DFT results

Within r²SCAN+rVV10, anatase TiO2 with 1 In for Ti and 1 Ta for Ti in 8 formula units (lowest arrangement found, stress-free, space group P-42m, the ideal anatase cell's axes a ≤ b) (remark: not checked against measurements; functionals disagree on whether it's polar; its symmetry isn't settled; includes local shifts around the defects) is found to have an ionic polarization calculated from formal charges of 0.0 μC cm⁻².

Within LDA, a SrTiO3/SrZrO3 superlattice (perovskite structure, (001) orientation) (1 and 1 cation planes in turn, stress-free, space group Pc, pseudocubic axes a ≤ b) (remark: not checked against measurements; the cell is polar, so this may be a frozen ferroelectric's response; its symmetry isn't settled; omits the quantum motion that keeps real SrTiO3 non-polar) is found to have an ionic polarization calculated from formal charges of 13.7 μC cm⁻².